First-principles data

* trigonal Co5Ni3SiGe3 (space group No. 156): RPBE N(E) within ~0.4 eV of EF 0.824 states/eV per atom, degree of spin polarisation around EF -9.30 %, highest spin magnetic moment among all atomic sites 0.445 μB
* monoclinic HfWO4 (space group No. 7): r²SCAN N(E) within ~0.4 eV of EF 0.343 states/eV per atom
* trigonal GaAl5N3As3 (space group No. 156): GGA-PBEsol N(E) within ~0.4 eV of EF 0.161 states/eV per atom
* trigonal Nb2W2SSe7 (space group No. 156), 8 GPa: r2SCAN+D3(BJ) N(E) within ~0.4 eV of EF 0.359 states/eV per atom